Calculated properties

## Mn3Fe3PdNi [Cmcm], at 1.5 GPa
DFT (PBEsol) results
d_max from Ni to its first coordination shell: 2.432 angstrom
relative volume change: -0.781 %

## Sc2Ni2Ge3 [Cmcm], -1% biaxial strain in the (001) plane
r2SCAN meta-GGA results
d_max from Ni to its first coordination shell: 2.876 angstrom
lattice strain Δd/d_0 of the (001) planes: 0.676 %

## Ti5Co6Ni [Immm], at 3 GPa
r2SCAN meta-GGA results
d_max from Ni to its first coordination shell: 2.641 angstrom
relative volume change: -1.426 %

## rammelsbergite (NiAs2)
r2SCAN meta-GGA results
d_max from Ni to its first coordination shell: 2.385 angstrom